DFT results

According to ωB97X-D3(BJ), the product complex of the gas-phase ligand exchange Rh(hfac)(CO)2 + SiH2Cl2 → RhH(CO)2 + SiHCl2OC(CF3)(CHC(CF3)(O)) (singlet; hfac: hexafluoroacetylacetonate) has a r_Rh–O (bond cleaved in the reaction) of 2.95 Å, a rhodium-oxygen bond order from Mayer analysis for the bond that the reaction breaks of 0.03, a r_Si–H (bond cleaved in the reaction) of 4.74 Å, a silicon-hydrogen bond order from Mayer analysis for the bond that the reaction breaks of 0.00, a distance between the Rh and H atoms that become bonded in the reaction of 1.60 Å and a MBO of the Rh–H bond that forms in the reaction of 0.82. According to r2SCAN, a N atom occupying an O lattice site in tetragonal rutile SnO<sub>2</sub> (charge -1, C2v symmetry, local vibrational mode: the only one, mainly a stretch of Sn-N) (remark: its lab check passed, but had no case like this) has a harmonic frequency of 882 1/cm, a harmonic vibrational frequency with the defect's ¹⁴N replaced by ¹⁵N of 857 1/cm and a harmonic frequency with ¹⁸O substituted for ¹⁶O at a nearby O site of 879 1/cm.